Simulation summary

Crystal & Symmetry & Theory & Remark & Alloy formation energy referenced to the Im-3m phases of vanadium and hafnium [meV atom⁻¹] \\
\hline
Hf3V & Fm-3m & PET-OMat-S (machine-learned potential) & doubtful: the cell and its end members may not have kept one structure & 87.58 \\